[r2SCAN+rVV10] RbKCuAs [#11]: effective mass of holes at 15° to the bc-plane normal = 3.5 m_e, effective mass of holes in the b direction = 3.6 m_e, hole effective mass at 15 degrees from the crystallographic c direction = 8.0 m_e
[r2SCAN meta-GGA] La2PtO2 [#139]: in-plane (ab) hole effective mass = 0.35 m_e